DFT results

When Cu2SnSe2S in No. 9 is calculated with r²SCAN+rVV10, the mass per unit volume is 5.53 g/cm^3, the energy relative to competing phases is 34 meV atom⁻¹ and the E_coh is 3.72 eV atom⁻¹.
We ran DFT (r2SCAN) on Cr3Al2B4 in No. 71 and found that its G is 171 GPa and its Young's modulus E is 403 GPa.
When U3Ni3Sb4 in I-43d is calculated with DFT (r2SCAN), the E_f is -0.65 eV atom⁻¹.
We ran G0W0 from r²SCAN (with r²SCAN's spin-orbit coupling added) on Ga2AlN3 in No. 36 and found that its calculated Eg^dir (G0W0+SOC) is 4.46 eV and its calculated ΔEg (direct minus fundamental, SOC-corrected G0W0) is 0.00 eV.
When ordered Mg0.8Cd0.2S in No. 156 is calculated with r²SCAN+rVV10, the mass per unit volume is 2.67 g/cm^3, the energy relative to competing phases is 43 meV atom⁻¹ and the E_coh is 3.87 eV atom⁻¹.
When tetragonal rutile tin dioxide is calculated with DFT (r2SCAN), the ionisation energy of a hydrogen-like donor is 28.4 meV, the effective donor Bohr radius aD is 22.7 angstrom and the static dielectric constant for point-charge screening is 11.1.
When the (101) C11b niobium disilicide surface in No. 139 is calculated with DFT (r2SCAN), the work function Φ is 4.85 eV. When NbSi2 (P6222) is measured, the work function is 4.2 eV.
We ran DFT (r2SCAN) on Ba7In3O2 in No. 139 and found that its calculated band gap Eg is 0.00 eV.